Computed values

Calculations on In2PAs [#115] with revPBE+D3(BJ) yield a volume of 26.8 Å³/atom.